Computed values

FeRhAl2 in Pmmn was studied in DFT-r2SCAN, where its E_f equals -0.66 eV/atom.
TiTa2VCr5 in R-3m was studied in DFT-r2SCAN, where its E_f equals 0.02 eV/atom.